Computed values

* Mn2Co5Ga3 (space group R-3m): r2SCAN minimum cobalt–gallium bond distance d_min 2.40 Å, minimum manganese–cobalt bond distance d_min 2.42 Å
* Ca2Ag3AsO6 (space group C2/m): r2SCAN electron effective mass at 4° from c* 0.28 mₑ, me*[010] 0.69 mₑ, electron effective mass at 4° from the a axis 0.82 mₑ
* Sc2HfIr (space group Cmcm): r2SCAN E_form -0.57 eV per atom
* SiTe2 (space group P21/c): r2SCAN+rVV10 principal EFG component Vzz at the Si site 0.62 ×10²¹ V/m², electric field gradient asymmetry η at the silicon nucleus 0.18